DFT results

compound, symmetry, case, theory, remark, result
amorphous InGaZnO_x (In/Ga/Zn molar ratio 4/2/3), -, "O atom (bonded to 2 In and 1 Ga; 3.41 Å from the defect) at an O vacancy holding one H (charge +1; as H on metal; the missing O was bonded to 2 In and 1 Ga; nearest metals Ga at 1.6 Å, In at 2.1 Å, In at 2.9 Å, In at 3.1 Å and Ga at 3.2 Å)", r²SCAN, "not checked against measurements; a learned potential made the glass; without the cell's charged background, about 0.2 eV higher per unit of positive charge; with the core hole its sign may differ", initial-state contribution to the O 1s binding energy shift from the average over O atoms in the defect-free film -0.12 eV; initial-state O 1s core-level shift (CLS) from the same atom's binding energy in the pristine structure -0.24 eV
"InGaZnO4 (amorphous, low density, 5.53 g/cm³)", -, "In atom (bonded to 5 O; 3.47 Å from the defect) at interstitial H (charge -1; as H on metal; nearest metals Ga at 1.6 Å, Zn at 2.0 Å, Ga at 2.6 Å, Zn at 3.1 Å and In at 3.2 Å)", r²SCAN, "not checked against measurements; a learned potential made the glass; usually not the lowest form at this charge; without the cell's charged background, about 0.2 eV higher per unit of positive charge; with the core hole its sign may differ", initial-state contribution to the In 1s binding energy shift from the average over In atoms in the defect-free film 0.13 eV; initial-state In 1s core-level shift (CLS) from the same atom's binding energy in the pristine structure 0.01 eV
the 180° domain wall on (100) in polar orthorhombic (Pca21) HfO2, -, with the tetragonal pattern kept and the polar layers in register, r²SCAN, not checked against measurements, "γ_DW 247.9 mJ/m²; coherent wall-motion barrier per step with O passing through the cation plane 999.5 mJ/m²; change in polarisation across the wall, with O crossing the cation plane 138.7 μC/cm²"
gas-phase reaction HfCl3(OCH2CF3) → HfCl3 + OCH2CF3, -, -, a collision-limit estimate on ωB97M-V//PBE0-D3(BJ), not checked against measurements, upper limit of log10 k∞ (k∞ in s⁻¹) at 200 °C -36.9; upper limit of log10 k∞ (k∞ in s⁻¹) at 300 °C -27.1; upper limit of log10 k∞ (k∞ in s⁻¹) at 400 °C -20.1
R-stacked bilayer WSe2 sliding from the AbA BcB to the AbA CaC configuration, -, "with +1% biaxial strain applied, stacking notation starts at the bottom, capitals mark anions", r²SCAN+rVV10, not checked against measurements, shear domain wall energy (Frenkel-Kontorova model) 0.893 eV/nm; line energy of a tensile domain wall in the Frenkel-Kontorova model 1.412 eV/nm; FK-model width of a tensile domain boundary 6.74 nm
monoclinic ZrO2, P21/c, "Sb on Zr's site, charge +1, no free-carrier scattering, averaged over directions", r²SCAN + T-matrix and Boltzmann transport, this method missed its lab check on dopants that give free carriers; the defect's scattering is probably a little low; the host's anharmonic force constants fit less well than usual, number density of defects degrading the 300 K lattice thermal conductivity by 10% 4.5e+19 cm^-3; number density of defects degrading the 300 K lattice thermal conductivity by 50% 8.1e+20 cm^-3
gaseous SiMe2(OMe)2, -, name: dimethoxydimethylsilane, ωB97X-D3(BJ), -, ZPE correction 4.358 eV
a-In-Zn-O (cation ratio In:Zn = 2:1), -, "In atom (neighbours O at 2.07, 2.08, 2.23, 2.25, 2.43 and 2.59 Å; nearest metal In at 3.29 Å; 5.42 Å from the defect) at an O vacancy (charge +1; the missing O was bonded to 3 In; nearest metals In at 1.8 Å, In at 2.3 Å, In at 3.4 Å, In at 3.6 Å and In at 3.7 Å)", HSE06 on r²SCAN geometries, a learned potential made the glass; it may ionize in a larger cell; this form is never the stable one in HSE06, N_s↑ − N_s↓ in the atom's PAW sphere 0.003 electrons; p spin population ρ_p inside the atom's PAW sphere 0.003 electrons; d contribution to the atomic spin moment inside the PAW sphere 0.001 electrons
low-density amorphous SiO2 with a single Li interstitial, -, "q = +1, E_F = E_g/2 above the VBM, average of the lowest-energy sites of all cells", DD-PBE0 on r²SCAN geometries, not checked against measurements; the glass is a bond-switching model, dissolution energy with respect to a free Li atom -3.94 eV
single Cu adatom on Co(0001) with Si in a quarter of its top layer, -, -, RPBE, the same calculation in r2SCAN+rVV10 missed its lab check on metal adatoms; the added element's arrangement is assumed, E_b of the adatom relative to the free atom (negative = bound) -2.368 eV
α-quartz O2Si, -, "oxygen self-interstitial, net magnetization 0 μB (q = 0), 1 μB (q = -1)", DD-r²SCAN, -, "offset ΔQ of the potential energy curve minima for charge states 0 and -1 5.82 amu^½ Å; largest atom displacement on changing charge state, 0/-1 0.63 angstrom"
Al(acetylacetonato)(CH3)2 on a (111)-oriented Mo substrate, -, acac: acetylacetonate, detailed balance with unit sticking on optB88-vdW//rev-vdW-DF2, the same calculation in rev-vdW-DF2 missed its lab check on binding energies, log10 k_des (s⁻¹) at 200 °C -11.4; log10 k_des (s⁻¹) at 300 °C -5.9; log10 k_des (s⁻¹) at 400 °C -2.1
SiO2 film on the Ge(001) substrate, -, Si atom (bonded to 4 O at 1.61 to 1.63 Å; 4.7 Å into the amorphous SiO2 from the interface) in a stack, r²SCAN ΔSCF on HSE06 geometries, atoms' shifts narrowly missed their lab check; one small model of the interface; the frozen core made Si's shifts 12% too large in test molecules, Si 2p binding energy shift relative to the average inside the amorphous SiO2 0.24 eV
4H-CSi, -, "carbon self-interstitial next to titanium substituting for silicon, 4H polytype, charge 0, Cs symmetry, local vibrational mode: the 3rd highest of 3, mostly of atoms other than the defect's C, in a phonon gap", PBEsol at r²SCAN's lattice, "its lab check passed, but had no case like this", harmonic frequency 658 cm⁻¹
single Hf adatom on a free-standing pristine GaSe monolayer, -, -, HSE06+rVV10 on r²SCAN+rVV10 geometries, "the same calculation in r2SCAN+rVV10 missed its lab check; the highest hop lies on one face, not in the crossing", "energy at the penetration transition state, referenced to the free atom -0.89 eV"
amorphous InGaZnO_x (In/Ga/Zn molar ratio 5/1/6), -, "O atom (of a hydroxyl; neighbours Zn at 2.06 Å (which has 4 O), Zn at 2.11 Å (4 O), In at 2.25 Å (6 O); H at 1.001 Å; 1.0 Å from the defect) at interstitial H (charge +1; as a hydroxyl; nearest metals Zn at 2.4 Å, Zn at 2.5 Å, In at 2.5 Å, Zn at 2.5 Å and Ga at 2.6 Å)", r²SCAN with half a core hole, such values missed their lab check; a learned potential made the glass, "ΔE_onset (O K-edge XAS, relative to the same atom without the defect) 2.17 eV; O K-edge XAS spectral centroid relative to that of the same atom in the absence of the defect 1.39 eV"
adsorbate-free Ru(0001) surface, -, "ordered monolayer of the phosphonic acid C6H7O3P (R-PO(OH)2 → RPO3H* + ½ H2, R = phenyl), Γ = 3.17 molecules nm⁻², 1/cell", BEEF-vdW on rev-vdW-DF2 geometries, not checked against measurements, grafting energy per molecule from the vapour onto the ungrafted surface (favourable when negative) -1.72 eV; work function of the surface without the monolayer 5.23 eV
HF-induced Si–O bond rupture in the HSQ model compound SiH3–OSiH3 in aqueous media, -, "1 M etchant, 3 more waters treated explicitly, associative channel", LC-ωPBE-D3(BJ)/SMD//B3LYP-D4, "this method missed its lab check; in ωB97M-V/SMD it lies below a neighboring minimum, so is no barrier from that side", "ΔG‡(TS1) relative to separated reactants (Si–F formation + 2 H transfers, 25 °C) 48.7 kJ mol⁻¹; free energy of the second transition state (2 hydrogen transfers) with respect to the isolated reactants at 25 °C 46.2 kJ mol⁻¹"
gaseous hydrogen cyanide (HCN), -, "N atom (bonded to C), gas phase, single molecule", r²SCAN+rVV10, -, bond distance R(N–C) 1.15 angstrom
dissociative electron capture by gaseous ReBr2 to give ReBr⁻ and atomic bromine, -, -, ωB97M-V//ωB97X-D3(BJ), not checked against measurements, minimum energy thermochemically required for the reaction at 0 K 1.97 eV
hexagonal AuInLa, "P-62m, No. 189", r2SCAN lattice parameters and atomic positions, r²SCAN + spin-orbit coupling + Boltzmann transport with a constant mean free path, not checked against measurements, "relative resistivity change in a transverse magnetic field (orbital effect, averaged over three axes, B times mean free path of 100 T nm) 0.71 %; relative resistivity change in a transverse magnetic field (orbital effect, averaged over three axes, B times mean free path of 1000 T nm) 28 %; longitudinal orbital MR (three-axis average, field × mean free path = 100 T nm) 0.28 %; longitudinal orbital MR (three-axis average, field × mean free path = 1000 T nm) 9.1 %"
rutile-type TiO2, -, "(111) film at -3% biaxial strain, space group Cm, the ideal rutile cell's axes a ≤ b, single domain at 0 K and fixed strain", r²SCAN+rVV10 with PBEsol's Born charges and ε∞, "this method missed its lab check; functionals disagree on how polar it is; seems to include a switch that may be irreversible; the cell is polar, so this may be a frozen ferroelectric's response; undoped rutile TiO2 comes out much too soft", "large-signal out-of-plane permittivity over ±1 MV/cm 306; field-induced polarization perpendicular to the film at 1 MV/cm, for the stiffer field polarity 16.37 μC/cm²; capacitive energy density at 1 MV/cm (E ⊥ film plane, stiffer bias direction) 6.42 J/cm³"
trivalent Si center back-bonded to two Si atoms and one O atom near the interface of Si(001)/SiO2/HfO2, -, "0.6 Å into the Si from interface 1, the upper (001) face of Si against SiO2, total charge -1, reaction: Si-H + H in a bond of the channel → bare Si + H2", HSE, one path at one site in one model; the bonds that change differ from those named; an end point may not be fully relaxed; this method missed its lab check, energy of the final state relative to the initial state -1.05 eV
"Si(NHSiH3)2(NH2)-NH2 + H3PO4 reaction in water (Si–N bond breaking, silicon nitride cluster model)", -, "3 additional explicit waters, etchant concentration 1 mol/L, associative mechanism, alternative to the lowest-energy path located", ωB97M-V/SMD//B3LYP-D4, "this method missed its lab check; rough, as a constrained structure stands in for a saddle; ωB97M-V's Si-N barriers are far below those from measured etch rates", Gibbs free energy of activation ΔG‡ at 25 °C for the greatest climb from the reactants or any previously reached minimum 23.9 kJ mol⁻¹
one Mg atom on free-standing monolayer 1H-MoTe2 with one Te vacancy in the upper face, -, -, HSE06+rVV10 on r²SCAN+rVV10 geometries, the same calculation in r2SCAN+rVV10 missed its lab check, "E_ads at the most favorable site, referenced to the isolated atom, positive for binding 2.68 eV; energy at the penetration transition state, referenced to the free atom 0.66 eV; energy of the most strongly bound site measured from the adatom state on the pristine sheet -2.30 eV; energy of the penetration transition state referenced to the adatom on the pristine sheet 1.04 eV"
bulk CdF2, Fm-3m, etch reaction CdF2(s) + 2 CH4(g) → Cd(CH3)2(g) + 2 HF(g), RPBE//r²SCAN+rVV10, only r2SCAN+rVV10 has a lab check's verdict, energy of the overall reaction per atom removed 2.95 eV
the reaction SiCl2* → SiCl* + Cl* on Si-terminated IrSi(011) (axes b < a < c), -, -, harmonic transition-state theory on rev-vdW-DF2, this method missed its lab check on barriers, "log10 of the rate constant of the forward reaction in s⁻¹ at 200 °C 9.1; log10 of the rate constant of the forward reaction in s⁻¹ at 300 °C 9.8; log10 of the rate constant of the forward reaction in s⁻¹ at 400 °C 10.2; log10 of the site-normalized backward rate constant in s⁻¹ at unit coverages, 300 °C 9.2; log10 of the fraction of gas-phase collisions with the surface that lead to reaction at 300 °C 0.0"
[Zr(C2H4NO2)(OH)3(H2O)] species in an aqueous medium, -, "octahedral, singlet, ligand bound by 1 O on N and 1 carbonyl O, protonated at amide N; ligand, in any protonation state: acetohydroxamate", ωB97M-V/SMD//B3LYP-D4 with 12 explicit outer waters, -, sum of IAO charges on the outer-shell water molecules 0.03 e
surface-bound CO on the mixed Al/Ni-terminated (110) plane of NiAl, -, surface cell area 0.94 nm², RPBE//rev-vdW-DF2, not checked against measurements, "coverage-averaged adsorption energy at 1.1/nm², per adsorbate, negative when stable -0.92 eV; coverage-averaged adsorption energy at 4.3/nm², per adsorbate, negative when stable -0.92 eV; coverage-averaged adsorption energy at 6.4/nm², per adsorbate, negative when stable -0.88 eV; coverage-averaged adsorption energy at 8.5/nm², per adsorbate, negative when stable -0.79 eV; coverage-averaged adsorption energy at 9.6/nm², per adsorbate, negative when stable -0.67 eV; coverage-averaged adsorption energy at 10.7/nm², per adsorbate, negative when stable -0.57 eV"
cubic Al3Sc, "Pm-3m, No. 221", V_Al–H complex, RPBE on rescaled r²SCAN geometries, not checked against measurements, log10 of the vacancy concentration per host atom required to trap 50% of the H at 100 °C -8.6; log10 of the vacancy concentration per host atom required to trap 50% of the H at 400 °C -4.9; log10 of the vacancy concentration per host atom required to trap 50% of the H at 800 °C -3.2
interstitial O in amorphous In-Ga-O with an In/Ga atomic ratio of 1/1, -, "at a site where it rests at charge 0 as a peroxide ion, with O bonded to Ga at 1.95 Å, and O bonded to Ga at 1.92 Å, Ga at 1.96 Å", HSE06 (relaxed in HSE06), "a learned potential made the glass; not checked against measurements, and a related check on crystals missed; one site in one model", U_eff -0.21 eV
adsorbate-free W(110) surface, -, "ordered monolayer of the amine C18H39N (R-NH2 → RNH2*, R = octadecyl), Γ = 4.72 molecules nm⁻², 1/cell", r²SCAN+rVV10 on rev-vdW-DF2 geometries, this kind of calculation missed its lab check; such changes were mostly too negative, work function change upon coating -3.11 eV